DFT results

Formula & System & Functional & Remark & min(a$_{pc}$, b$_{pc}$, c$_{pc}$) [angstrom] & Intermediate axis length of the pseudocubic unit cell [angstrom] & Longest pseudocubic lattice constant [angstrom] \\
\hline
antipolar Pbca phase of Hf$_{0.5}$Zr$_{0.5}$O$_{2}$ with Pb substituted on 3.12% of the cation sites and 1.56% of the O sites vacant for charge compensation & stress-free, Zr$_{16}$Hf$_{15}$PbO$_{63}$ SQS supercell, one configuration & LDA & not checked against measurements & 4.963 & 5.037 & 5.208 \\
tetragonal (P42/nmc) HfO2 with Ti on 6.25% of the cation sites & clamped to the polar phase's (111) plane at -1% biaxial strain, in its own lowest orientation, one quasi-random Hf30Ti2O64 cell & r2SCAN+rVV10 & not checked against measurements; the tetragonal cell is distorted, and is tetragonal only on average & 5.051 & 5.052 & 5.192 \\
holmium-doped Hf$_{0.5}$Zr$_{0.5}$O$_{2}$, monoclinic P21/c polymorph, 6.25% cation-site substitution, 1.56% of O sites vacant as compensation & stress-free, Hf$_{15}$Zr$_{15}$Ho$_{2}$O$_{63}$ SQS supercell, one configuration & HSE06 & not checked against measurements & 5.170 & 5.196 & 5.334 \\
monoclinic (P21/c) ZrO2 with La on 12.5% of the cation sites, Ti on 6.25% of the cation sites and compensating vacancies on 3.12% of the O sites & stress-free, one quasi-random Zr26La4Ti2O62 cell & r2SCAN+rVV10 & not checked against measurements & 5.181 & 5.231 & 5.359 \\
barium-doped HfO$_{2}$, monoclinic P21/c polymorph, 3.12% cation-site substitution, 1.56% of O sites vacant as compensation & epitaxially strained to the (111) plane of the polar phase at -2% biaxial strain, in its own lowest-energy orientation, single Hf$_{31}$BaO$_{63}$ SQS & r2SCAN+rVV10 & not checked against measurements; the monoclinic phase is strongly distorted & 5.050 & 5.136 & 5.348 \\
yttrium-doped Hf$_{0.5}$Zr$_{0.5}$O$_{2}$, monoclinic P21/c polymorph, 6.25% cation-site substitution, 1.56% of O sites vacant as compensation & epitaxially strained to the (111) plane of the polar phase at +2% biaxial strain, in its own lowest-energy orientation, single Hf$_{15}$Zr$_{15}$Y$_{2}$O$_{63}$ SQS & PBEsol & not checked against measurements & 4.973 & 5.129 & 5.323 \\
P42/nmc tetragonal modification of HfO$_{2}$ & cell relaxed to zero stress & r2SCAN+rVV10 & - & 5.046 & 5.046 & 5.177 \\
germanium-doped monoclinic Hf$_{0.5}$Zr$_{0.5}$O$_{2}$, S.G. P21/c, 6.25% cation-site doping, 3.12% of O sites vacant and uncompensated & stress-free, Hf$_{15}$Zr$_{15}$Ge$_{2}$O$_{62}$ SQS supercell, one configuration & PBEsol & not checked against measurements & 5.115 & 5.181 & 5.300 \\
monoclinic ZrO$_{2}$, space group P21/c, with Y on 6.25% and Ta on 6.25% of cation sites & epitaxially strained to the (001) plane of the polar phase at +2% biaxial strain, in its own lowest-energy orientation, single Zr$_{28}$Y$_{2}$Ta$_{2}$O$_{64}$ SQS & LDA & not checked against measurements & 5.114 & 5.124 & 5.320 \\
monoclinic ZrO$_{2}$ (space group P21/c) in which yttrium substitutes for 6.25% of the cations, filling one by one consecutive cation layers normal to b of the polar phase, and 1.56% of the oxygen sites are left empty to compensate & unstrained Zr$_{30}$Y$_{2}$O$_{63}$ supercell & HSE06 & not checked against measurements & 5.170 & 5.211 & 5.336 \\
monoclinic (P21/c) Hf0.5Zr0.5O2 with Y on 6.25% of the cation sites, compensating vacancies on 1.56% of the O sites and uncompensated vacancies on 3.12% of the O sites & stress-free, one quasi-random Hf15Zr15Y2O61 cell & LDA & not checked against measurements; only r2SCAN+rVV10 found the lowest electronic state & 5.093 & 5.166 & 5.239 \\
ZrO$_{2}$:Gd (Pca2₁, 6.25% cation-site substitution, 1.56% of O sites vacant for charge balance) & epitaxially strained to the (111) plane of the polar phase at +1% biaxial strain, in its own lowest-energy orientation, single Zr$_{30}$Gd$_{2}$O$_{63}$ SQS & PBEsol & not checked against measurements & 5.095 & 5.137 & 5.281 \\
P42/nmc-phase Hf$_{0.5}$Zr$_{0.5}$O$_{2}$ whose cation sites are 6.25% La and whose O sites are 1.56% vacant, the vacancies compensating the dopant & epitaxially strained to the (111) plane of the polar phase at +3% biaxial strain, in its own lowest-energy orientation, single Hf$_{15}$Zr$_{15}$La$_{2}$O$_{63}$ SQS & LDA & not checked against measurements; the tetragonal cell is distorted, and is tetragonal only on average & 5.125 & 5.137 & 5.167 \\
tetragonal (P42/nmc) HfO2 with Y on 6.25% of the cation sites and Nb on 6.25% of the cation sites & stress-free, one quasi-random Hf28Y2Nb2O64 cell & PBEsol & not checked against measurements & 5.065 & 5.077 & 5.174 \\
Hf$_{0.5}$Zr$_{0.5}$O$_{2}$:Gd (Pca2₁, 6.25% cation-site substitution, 1.56% of O sites vacant for charge balance) & epitaxially strained to the (111) plane of the polar phase at +2% biaxial strain, in its own lowest-energy orientation, single Hf$_{15}$Zr$_{15}$Gd$_{2}$O$_{63}$ SQS & r2SCAN & not checked against measurements & 5.116 & 5.141 & 5.326 \\
La/Ta co-doped tetragonal Hf$_{0.5}$Zr$_{0.5}$O$_{2}$ (P42/nmc) with 6.25% La and 6.25% Ta on the cation sites & epitaxially strained to the (001) plane of the polar phase at -2% biaxial strain, in its own lowest-energy orientation, single Hf$_{14}$Zr$_{14}$La$_{2}$Ta$_{2}$O$_{64}$ SQS & PBEsol & not checked against measurements & 4.970 & 5.158 & 5.212 \\
P42/nmc-phase ZrO$_{2}$ whose cation sites are 6.25% Mg and whose O sites are 3.12% vacant, the vacancies compensating the dopant & epitaxially strained to the (001) plane of the polar phase at 0% biaxial strain, in its own lowest-energy orientation, single Zr$_{30}$Mg$_{2}$O$_{62}$ SQS & PBEsol & not checked against measurements; the tetragonal cell is distorted, and is tetragonal only on average & 5.056 & 5.062 & 5.228 \\
aluminum-doped ZrO$_{2}$, monoclinic P21/c polymorph, 6.25% cation-site substitution, 1.56% of O sites vacant as compensation & epitaxially strained to the (111) plane of the polar phase at +3% biaxial strain, in its own lowest-energy orientation, single Zr$_{30}$Al$_{2}$O$_{63}$ SQS & r2SCAN & not checked against measurements & 5.016 & 5.180 & 5.321 \\
monoclinic ZrO$_{2}$, space group P21/c, with La on 6.25% and V on 6.25% of cation sites & stress-free, Zr$_{28}$La$_{2}$V$_{2}$O$_{64}$ SQS supercell, one configuration & r2SCAN & not checked against measurements & 5.173 & 5.200 & 5.424 \\
monoclinic (P21/c) HfO2 with Mg on 3.12% of the cation sites and compensating vacancies on 1.56% of the O sites & clamped to the polar phase's (001) plane at -2% biaxial strain, in its own lowest orientation, one quasi-random Hf31MgO63 cell & LDA & not checked against measurements & 4.876 & 5.070 & 5.297 \\
yttrium and silicon co-doped monoclinic HfO$_{2}$ (P21/c) on 6.25% and 3.12% of cation sites respectively, with 1.56% of O sites vacant for charge compensation & stress-free, Hf$_{29}$Y$_{2}$SiO$_{63}$ SQS supercell, one configuration & LDA & not checked against measurements & 5.069 & 5.139 & 5.248 \\
antipolar Pbca phase of ZrO$_{2}$ with Ca substituted on 3.12% of the cation sites and 1.56% of the O sites vacant for charge compensation & epitaxially strained to the (001) plane of the polar phase at -2% biaxial strain, in its own lowest-energy orientation, single Zr$_{31}$CaO$_{63}$ SQS & LDA & not checked against measurements & 4.920 & 5.110 & 5.225 \\
tetragonal (P42/nmc) HfO2 with Sn on 6.25% of the cation sites & clamped to the polar phase's (001) plane at -2% biaxial strain, in its own lowest orientation, one quasi-random Hf30Sn2O64 cell & r2SCAN & not checked against measurements; the tetragonal cell is distorted, and is tetragonal only on average & 4.927 & 5.150 & 5.281 \\
lanthanum-doped Hf$_{0.5}$Zr$_{0.5}$O$_{2}$, monoclinic P21/c polymorph, 12.5% cation-site substitution, 3.12% of O sites vacant as compensation & epitaxially strained to the (001) plane of the polar phase at +2% biaxial strain, in its own lowest-energy orientation, single Hf$_{14}$Zr$_{14}$La$_{4}$O$_{62}$ SQS & r2SCAN & not checked against measurements & 5.216 & 5.228 & 5.414 \\
antipolar orthorhombic (Pbca) HfO2 with La on 3.12% of the cation sites, Gd on 3.12% of the cation sites and compensating vacancies on 1.56% of the O sites & stress-free, one quasi-random Hf30LaGdO63 cell & r2SCAN & not checked against measurements & 5.027 & 5.100 & 5.255 \\
non-polar orthorhombic (Pbcn) HfO2 with Al on 6.25% of the cation sites and compensating vacancies on 1.56% of the O sites & clamped to the polar phase's (001) plane at -2% biaxial strain, in its own lowest orientation, one quasi-random Hf30Al2O63 cell & r2SCAN & not checked against measurements & 4.910 & 5.139 & 5.697 \\
antipolar Pbca phase of ZrO$_{2}$ with Mg substituted on 9.38% of the cation sites and 4.69% of the O sites vacant for charge compensation & stress-free, Zr$_{29}$Mg$_{3}$O$_{61}$ SQS supercell, one configuration & r2SCAN+rVV10 & not checked against measurements & 5.056 & 5.115 & 5.180 \\
antipolar Pbca Hf$_{0.5}$Zr$_{0.5}$O$_{2}$ with a cation-site Ca fraction of 3.12% and O-site vacancy fractions of 1.56% compensating plus 1.56% uncompensated & stress-free, Zr$_{16}$Hf$_{15}$CaO$_{62}$ SQS supercell, one configuration & r2SCAN & not checked against measurements & 5.033 & 5.103 & 5.254 \\
yttrium-doped monoclinic Hf$_{0.5}$Zr$_{0.5}$O$_{2}$, S.G. P21/c, 6.25% cation-site doping, O-site vacancies 1.56% compensating and 1.56% uncompensated & stress-free, Hf$_{15}$Zr$_{15}$Y$_{2}$O$_{62}$ SQS supercell, one configuration & LDA & not checked against measurements & 5.094 & 5.168 & 5.247 \\
antipolar orthorhombic Pbca HfO$_{2}$ with cation fractions of 3.12% lutetium and 3.12% niobium & stress-free, Hf$_{30}$LuNbO$_{64}$ SQS supercell, one configuration & PBEsol & not checked against measurements & 4.992 & 5.048 & 5.219 \\
monoclinic (P21/c) ZrO2 with Gd on 6.25% of the cation sites and compensating vacancies on 1.56% of the O sites & stress-free, one quasi-random Zr30Gd2O63 cell & PBEsol & not checked against measurements & 5.168 & 5.218 & 5.327 \\
monoclinic (P21/c) Hf0.5Zr0.5O2 with Sr on 3.12% of the cation sites and compensating vacancies on 1.56% of the O sites & stress-free, one quasi-random Zr16Hf15SrO63 cell & PBEsol & not checked against measurements & 5.124 & 5.207 & 5.297 \\